Calculations on Al2PBi [I-42d] (uniaxial [001] strain of -3%) with r2SCAN+D3(BJ) yield a theoretical band-gap energy of 0.99 eV.

Calculations on LiScSTe [P3m1] (using the LiLuSTe cell parameters) with HISS yield a theoretical band-gap energy of 2.48 eV.

With WC, we obtain for Ti3Zn2Cd [Cmmm] a theoretical band-gap energy of 0.00 eV.

With MS1, we obtain for CaPbTe2 [R-3m] a theoretical band-gap energy of 1.72 eV.

With hybrid DFT (HSE06), we obtain for Zr2PtSi2 [Immm] a theoretical band-gap energy of 0.00 eV.

Calculations on In7PAs6 [R3m] (uniaxial [11-20] strain of -2%) with HISS yield a theoretical band-gap energy of 0.86 eV.

With PBEsol0, we obtain for Cs3KAu2AsP [Pm] a theoretical band-gap energy of 2.04 eV.

Calculations on BaCdPt2Al [I-4m2] (using the BaCdPt2In cell parameters) with DFT (PBEsol) (remark: doubtful: it relaxed to a cell whose proportions differ from the given one's by over 8%) yield a theoretical band-gap energy of 0.00 eV.

Calculations on Cd2Sn2ZnSe5 [R3m] with optB86b-vdW yield a theoretical band-gap energy of 0.19 eV.

With hybrid DFT (HSE06), we obtain for Ba2GeTe4 [P21/m] a theoretical band-gap energy of 1.21 eV.

Calculations on C2Br4S2 [P21/c] with ωB97X yield a theoretical band-gap energy of 8.47 eV.

With DFT (PBEsol), we obtain for BeCu2Cl4 [I-42m] (under 16 GPa) a theoretical band-gap energy of 2.82 eV.